First-principles data

At the r2SCAN+rVV10 level, ZrTaSi<sub>2</sub>Te<sub>2</sub> (space group Imma, No. 74) shows a near-Fermi-level density of states (DOS, window half-width ≈ 0.4 eV) of 0.299 states/eV per atom and a ΔH<sub>mix</sub> relative to TaSiTe (P4/nmm) and ZrSiTe (P4/nmm) of 7.869 meV/atom. At the LDA level, TaSi<sub>2</sub>C<sub>3</sub> (space group P6<sub>3</sub>mc, No. 186) shows a near-Fermi-level density of states (DOS, window half-width ≈ 0.4 eV) of 0.288 states/eV per atom. According to LAK, SnC<sub>3</sub>Si<sub>6</sub> (space group Cm, No. 8) has a near-Fermi-level density of states (DOS, window half-width ≈ 0.4 eV) of 0.058 states/eV per atom. According to r2SCAN, Ti<sub>6</sub>Cu<sub>2</sub>RuZn<sub>3</sub> (space group Cmmm, No. 65) has a near-Fermi-level density of states (DOS, window half-width ≈ 0.4 eV) of 0.826 states/eV per atom, a highest Γ-point phonon frequency of the simulation cell of 284.0 1/cm and a ΔH<sub>mix</sub> relative to Ti<sub>2</sub>RuZn (P4/mmm) and Ti<sub>2</sub>CuZn (P4/mmm) of 16.04 meV/atom. At the AM05 level, Au6TeO6 (space group R-3) shows a near-Fermi-level density of states (DOS, window half-width ≈ 0.4 eV) of 0.281 states/eV per atom. According to optB86b-vdW, MgZn3Zr4Rh4 (space group I4mm) (-0.8% uniaxial strain along [001]) has a near-Fermi-level density of states (DOS, window half-width ≈ 0.4 eV) of 0.633 states/eV per atom. According to PBEsol, zvyagintsevite (Pd<sub>3</sub>Pb) has a near-Fermi-level density of states (DOS, window half-width ≈ 0.4 eV) of 0.447 states/eV per atom, a G<sub>H</sub> of 54.95 GPa, a Hill-averaged Young's modulus of 147.9 GPa, a C<sub>11</sub> of 211.6 GPa, a C<sub>12</sub> of 133.8 GPa and a C<sub>44</sub> of 69.25 GPa. According to HSE06, MnAgAu<sub>2</sub>S<sub>4</sub> (space group I-42m, No. 121) has a near-Fermi-level density of states (DOS, window half-width ≈ 0.4 eV) of 0.409 states/eV per atom, a spin polarisation of the electronic states near the Fermi level of 52.53 %, a highest Γ-point phonon frequency of the simulation cell of 298.4 1/cm and a largest local magnetic moment (spin contribution) of 4.117 Bohr magnetons. At the MS0 level, Ti<sub>4</sub>Bi<sub>2</sub>Sb<sub>5</sub>As (space group Amm2, No. 38) shows a near-Fermi-level density of states (DOS, window half-width ≈ 0.4 eV) of 0.424 states/eV per atom. At the vdW-DF2 level, Pd<sub>10</sub>ZnHg (space group C2/m, No. 12) shows a near-Fermi-level density of states (DOS, window half-width ≈ 0.4 eV) of 1.397 states/eV per atom. At the r2SCAN+D3(BJ)-ATM level, HfSn<sub>2</sub> (space group I4/mcm, No. 140) shows a near-Fermi-level density of states (DOS, window half-width ≈ 0.4 eV) of 0.472 states/eV per atom. At the WC level, BaSrNb<sub>2</sub>O<sub>6</sub> (space group Fm-3m, No. 225) shows a near-Fermi-level density of states (DOS, window half-width ≈ 0.4 eV) of 0.248 states/eV per atom.